In₃Tb₁₀Sb₃(101̄2) (space group P6̄2m); r2SCAN+rVV10; surface energy σ: 1.21 J m-2
Pd₂BaP₄(211) (space group I4/mmm); r2SCAN meta-GGA (remark: on (211), with the saddle 0.11 eV below the gas); r2SCAN activation energy for H₂S dissociation from the gas phase: 0.00 eV
Zn₁₂Mg₁₁SrSe₂₄ (space group Pm); HSEsol; computed band gap with SOC: 2.70 eV; theoretical density: 4.29 g/cm³; formation energy with respect to competing phases: 51 meV/atom
Pb7Ti9O32 (space group Fmm2), no spin; HSE06 hybrid DFT; cell volume per atom: 11.8 A^3/atom